Calculated properties

| crystal | symmetry | method | density [g/cm³] | energy above competing phases [meV/atom] | cohesive energy [eV/atom] | states at Fermi level [per eV per atom] |
|---|---|---|---|---|---|---|
| Ni3GaP3 | Cm, No. 8 | r²SCAN+rVV10 | 6.19 | 159 | 4.42 | 0.35 |